Crystal & Space group & Case & Functional & d_NN(Ta–O) at q = -4 [Å] & Displacement of Ta from the lattice site in charge state -4 [Å] & d_NN(Ta–O) at q = -5 [Å] & Displacement of Ta from the lattice site in charge state -5 [Å] \\
\hline
zirconium silicate & I41/amd & substitutional Ta impurity at the Si site (Ta_Si) & DD-RSH-CAM & 1.90 & 0.41 & 1.93 & 0.47 \\